First-principles data

## HoNiPb5 in C2/m
r2SCAN results
formation energy from the elements: -0.2 eV atom⁻¹

## TcAu2Tl5 in #174
r2SCAN results
mean atomic volume: 27 A^3/atom

## Ti5Si2O in #63
r2SCAN results
mean atomic volume: 14 A^3/atom

## K3Mn5Al3SbO18 in #1
r2SCAN+rVV10 results
formation energy from the elements: -2.3 eV atom⁻¹

## Mo4Te3 in #12
r2SCAN+rVV10 results
formation energy from the elements: 0.0 eV atom⁻¹

## HfFe2Pt5 in #139
r2SCAN results
formation energy from the elements: -0.7 eV atom⁻¹

## Ta2S5 in C2/m
r2SCAN results
calculated minimum direct energy gap: 1.14 eV

## Na4NbO5 in #2, start: HSE06
G0W0@HSE06 results
HSE06+G0W0 band gap: 3.79 eV
smallest same-spin direct gap from G0W0 on top of HSE06: 3.85 eV
CBM exchange splitting (G0W0, HSE06 starting point): 3.48 eV
valence band edge spin splitting (HSE06+G0W0): 0.13 eV

## HfAl4GeSb in #25
r2SCAN results
calculated bandgap: 0.0 eV

## Ca13Zr6O18 in #148
r2SCAN results
calculated minimum direct energy gap: 0.39 eV

## Sb2Po2Se in R-3m
r2SCAN with spin-orbit coupling results
E_inv (r2SCAN, negative for inverted bands): -0.79 eV

## Sr3BiMnFeTa2O12 in #9, (010) surface plane
r2SCAN results
surface energy σ: 1.3 J/m2

## Mo2Mn3Ge in P63/mmc
r2SCAN results
net magnetic moment μ: 0.0 μB/atom

## Ni2Pd5Sb in #139
r2SCAN results
net magnetic moment μ: 0.0 μB/atom

## Cu3In in #221
r2SCAN results
mean atomic volume: 14 A^3/atom

## MnPdF4 in #148
r2SCAN+U, by a search for non-collinear orders results
total magnetization from a noncollinear calculation: 2.33 μB per formula unit

## Zr2WN4 in C2/m
r2SCAN results
formation energy from the elements: -1.3 eV atom⁻¹

## MgRh3Sb4 in P63/mmc, no spin
r2SCAN+rVV10 results
mean atomic volume: 21 A^3/atom

## Li2CdGe3 in #156
r2SCAN results
density: 5.03 g/cm³
E_compound − E_competing phases: 80 meV atom⁻¹
cohesive energy per atom: 2.78 eV atom⁻¹
density of states at the Fermi energy: 0.26 per eV per atom

## LiSrCuO2 in #91
r2SCAN results
mean atomic volume: 14 A^3/atom

## Fe2TiO5 in Cmcm
r2SCAN results
net magnetic moment μ: 0.0 μB/atom

## LiZn3Sc2S6 in R3m
r2SCAN+rVV10 results
mean atomic volume: 19 A^3/atom

## Co2ClF3 in #10
r2SCAN+U+rVV10 results
formation energy from the elements: -2.0 eV atom⁻¹

## SrYAlTiO6 in #4
r2SCAN results
mean atomic volume: 11 A^3/atom